Ta2N (P-31m) (+2.4% uniaxial strain along [0001]) was studied in DFT-PBE (remark: doubtful), where its energy relative to the unstrained cell equals 7.422 meV/atom.